Compound; System; Functional; Remark; Result
AlGaAs2 (001)–ScSi interface; -; r²SCAN; -; specific interfacial energy 0.23 J/m²
C in place of Ge at the interface of NiGe(010) on Ge(001); 1.55×10¹⁴ per cm²; HSE06; "an idealized interface; the same calculation in r2SCAN failed its lab check"; "dopant segregation energy (interface minus Ge bulk) -0.79 eV; energy of segregation to the interface from within NiGe -1.42 eV; partitioning energy (bulk NiGe minus bulk Ge) 0.63 eV"